Task: estimate the SevenNet-0 (machine-learned potential) result for tetragonal Cu$_{2}$Ag$_{2}$Pt$_{3}$ [I4mm, No. 107].
Answer: stiffness matrix element C44 72.55 GPa, VRH Poisson's ratio 0.365, polycrystalline longitudinal sound velocity 3.839 km/s, transverse sound velocity v$_{t}$ of the polycrystalline aggregate 1.768 km/s and θ$_{D}$ from elastic constants 241.2 K

Task: estimate the SevenNet-l3i5 (machine-learned potential) result for rhombohedral Sr$_{4}$N$_{2}$HBr [R$\bar{3}$m, No. 166].
Answer: stiffness matrix element C44 20.08 GPa, VRH Poisson's ratio 0.269, polycrystalline longitudinal sound velocity 4.241 km/s, transverse sound velocity v$_{t}$ of the polycrystalline aggregate 2.383 km/s and θ$_{D}$ from elastic constants 278.9 K

Q: What does SevenNet-l3i5 (machine-learned potential) give for trigonal Zn$_{4}$SnMgO$_{6}$ [P3, No. 143]?
A: The stiffness matrix element C44 is 27.90 GPa, the VRH Poisson's ratio is 0.350, the polycrystalline longitudinal sound velocity is 5.187 km/s, the transverse sound velocity v$_{t}$ of the polycrystalline aggregate is 2.489 km/s and the θ$_{D}$ from elastic constants is 349.9 K.

Q: What does MACE-MPA-0 (machine-learned potential) give for PbGe2Se2Te [P3m1]?
A: The stiffness matrix element C44 is 3.94 GPa, the VRH Poisson's ratio is 0.369, the polycrystalline longitudinal sound velocity is 2.571 km/s, the transverse sound velocity v$_{t}$ of the polycrystalline aggregate is 1.171 km/s and the θ$_{D}$ from elastic constants is 130.8 K.

Task: estimate the DFT-PBEsol result for tetragonal NiMgC$_{2}$ [P4/nmm, No. 129].
Answer: stiffness matrix element C44 50.08 GPa, VRH Poisson's ratio 0.302, polycrystalline longitudinal sound velocity 7.489 km/s, transverse sound velocity v$_{t}$ of the polycrystalline aggregate 3.987 km/s and θ$_{D}$ from elastic constants 611.7 K

Q: What does DFT-PBEsol give for tetragonal NiFe$_{3}$Mn$_{4}$ [I4/mmm, No. 139]?
A: The stiffness matrix element C44 is 156.7 GPa, the VRH Poisson's ratio is 0.306, the polycrystalline longitudinal sound velocity is 6.273 km/s, the transverse sound velocity v$_{t}$ of the polycrystalline aggregate is 3.316 km/s and the θ$_{D}$ from elastic constants is 497.6 K.

Task: estimate the PET-OMAD-S (machine-learned potential) result for trigonal Zn$_{5}$Cd$_{3}$S$_{6}$Te$_{2}$ [P3m1, No. 156].
Answer: stiffness matrix element C44 10.57 GPa, VRH Poisson's ratio 0.369, polycrystalline longitudinal sound velocity 4.116 km/s, transverse sound velocity v$_{t}$ of the polycrystalline aggregate 1.876 km/s and θ$_{D}$ from elastic constants 220.2 K

Q: What does DFT-r2SCAN give for cubic CoZrLiSi [F$\bar{4}$3m, No. 216] (using the LiZrIrSi cell parameters)?
A: The stiffness matrix element C44 is 55.65 GPa, the maximum site-projected spin moment is 0.000 Bohr magnetons, the VRH Poisson's ratio is 0.238, the polycrystalline longitudinal sound velocity is 5.567 km/s, the transverse sound velocity v$_{t}$ of the polycrystalline aggregate is 3.263 km/s and the θ$_{D}$ from elastic constants is 438.6 K.

Q: What does SevenNet-l3i5+D3(BJ) (machine-learned potential) give for Sr2NiH4 [I4/mmm]?
A: The stiffness matrix element C44 is 19.58 GPa, the VRH Poisson's ratio is 0.263, the polycrystalline longitudinal sound velocity is 3.742 km/s, the transverse sound velocity v$_{t}$ of the polycrystalline aggregate is 2.121 km/s and the θ$_{D}$ from elastic constants is 292.9 K.

Task: estimate the PET-OMat-S (machine-learned potential) result for trigonal ScLiSe$_{2}$ [P3m1, No. 156].
Answer: stiffness matrix element C44 1.36 GPa and VRH Poisson's ratio 0.384

Task: estimate the MACE-MPA-0 (machine-learned potential) result for V3Cr3Ge2 [R32].
Answer: stiffness matrix element C44 120.1 GPa, VRH Poisson's ratio 0.266, polycrystalline longitudinal sound velocity 6.833 km/s, transverse sound velocity v$_{t}$ of the polycrystalline aggregate 3.859 km/s and θ$_{D}$ from elastic constants 548.4 K

Q: What does PET-OMat-S (machine-learned potential) give for tetragonal CoIrFe$_{4}$Si$_{2}$ [P$\bar{4}$m2, No. 115]?
A: The stiffness matrix element C44 is 118.2 GPa, the VRH Poisson's ratio is 0.322, the polycrystalline longitudinal sound velocity is 6.026 km/s, the transverse sound velocity v$_{t}$ of the polycrystalline aggregate is 3.086 km/s and the θ$_{D}$ from elastic constants is 453.2 K.

Task: estimate the PET-OMat-S (machine-learned potential) result for tetragonal PdRu$_{2}$Si$_{2}$ [P4/mbm, No. 127].
Answer: stiffness matrix element C44 87.63 GPa and VRH Poisson's ratio 0.425

Q: What does MACE-MPA-0 (machine-learned potential) give for trigonal AgRu$_{4}$Ir [P3m1, No. 156] (using the IrCo$_{4}$Ag cell parameters)?
A: The stiffness matrix element C44 is 162.2 GPa, the VRH Poisson's ratio is 0.330, the polycrystalline longitudinal sound velocity is 7.295 km/s, the transverse sound velocity v$_{t}$ of the polycrystalline aggregate is 3.675 km/s and the θ$_{D}$ from elastic constants is 523.6 K.

Q: What does PET-OMat-S (machine-learned potential) give for tetragonal RhRuHf$_{4}$ [P4/mmm, No. 123]?
A: The stiffness matrix element C44 is 63.74 GPa, the VRH Poisson's ratio is 0.318, the polycrystalline longitudinal sound velocity is 4.142 km/s, the transverse sound velocity v$_{t}$ of the polycrystalline aggregate is 2.140 km/s and the θ$_{D}$ from elastic constants is 268.8 K.

Q: What does MACE-MPA-0 (machine-learned potential) give for AuMgBi [P3m1]?
A: The stiffness matrix element C44 is 5.12 GPa, the VRH Poisson's ratio is 0.416, the polycrystalline longitudinal sound velocity is 2.397 km/s, the transverse sound velocity v$_{t}$ of the polycrystalline aggregate is 0.908 km/s and the θ$_{D}$ from elastic constants is 106.1 K.

Task: estimate the SevenNet-l3i5 (machine-learned potential) result for tetragonal Cu$_{2}$PtIr$_{3}$ [P4mm, No. 99].
Answer: stiffness matrix element C44 85.81 GPa, VRH Poisson's ratio 0.348, polycrystalline longitudinal sound velocity 3.803 km/s, transverse sound velocity v$_{t}$ of the polycrystalline aggregate 1.836 km/s and θ$_{D}$ from elastic constants 254.5 K

Task: estimate the PET-OMat-S (machine-learned potential) result for Mg4As2N [I4/mmm].
Answer: stiffness matrix element C44 9.02 GPa, VRH Poisson's ratio 0.362, polycrystalline longitudinal sound velocity 5.279 km/s, transverse sound velocity v$_{t}$ of the polycrystalline aggregate 2.454 km/s and θ$_{D}$ from elastic constants 318.2 K

Task: estimate the GFN1-xTB (tight binding) result for tetragonal CuNb$_{7}$ [I4/mmm, No. 139].
Answer: stiffness matrix element C44 47.51 GPa, VRH Poisson's ratio 0.344, polycrystalline longitudinal sound velocity 4.209 km/s, transverse sound velocity v$_{t}$ of the polycrystalline aggregate 2.055 km/s and θ$_{D}$ from elastic constants 260.3 K

Q: What does PET-MAD-S 1.6 (machine-learned potential) give for tetragonal La$_{4}$PSe$_{3}$ [I4/mmm, No. 139]?
A: The stiffness matrix element C44 is 19.92 GPa, the VRH Poisson's ratio is 0.278, the polycrystalline longitudinal sound velocity is 4.410 km/s, the transverse sound velocity v$_{t}$ of the polycrystalline aggregate is 2.445 km/s and the θ$_{D}$ from elastic constants is 266.5 K.

Q: What does SevenNet-0 (machine-learned potential) give for tetragonal GaCo$_{2}$AgTe$_{4}$ [I$\bar{4}$2m, No. 121] (remark: not the ground state)?
A: The stiffness matrix element C44 is 18.25 GPa, the VRH Poisson's ratio is 0.364, the polycrystalline longitudinal sound velocity is 3.388 km/s, the transverse sound velocity v$_{t}$ of the polycrystalline aggregate is 1.567 km/s and the θ$_{D}$ from elastic constants is 174.2 K.

Task: estimate the DFT-r2SCAN result for rhombohedral Mn$_{4}$MgS$_{3}$Se$_{2}$ [R3m, No. 160] (using the MgCd$_{4}$S$_{3}$Se$_{2}$ cell parameters).
Answer: stiffness matrix element C44 16.59 GPa, maximum site-projected spin moment 4.601 Bohr magnetons, VRH Poisson's ratio 0.291, polycrystalline longitudinal sound velocity 4.531 km/s, transverse sound velocity v$_{t}$ of the polycrystalline aggregate 2.459 km/s and θ$_{D}$ from elastic constants 275.1 K

Task: estimate the SevenNet-l3i5 (machine-learned potential) result for tetragonal Pd$_{5}$Ir$_{3}$ [P4/mmm, No. 123].
Answer: stiffness matrix element C44 86.16 GPa, VRH Poisson's ratio 0.358, polycrystalline longitudinal sound velocity 4.514 km/s, transverse sound velocity v$_{t}$ of the polycrystalline aggregate 2.123 km/s and θ$_{D}$ from elastic constants 288.0 K

Task: estimate the PET-OMat-S (machine-learned potential) result for tetragonal Pd$_{8}$Os [I4/mmm, No. 139].
Answer: stiffness matrix element C44 84.55 GPa, VRH Poisson's ratio 0.342, polycrystalline longitudinal sound velocity 4.488 km/s, transverse sound velocity v$_{t}$ of the polycrystalline aggregate 2.201 km/s and θ$_{D}$ from elastic constants 297.5 K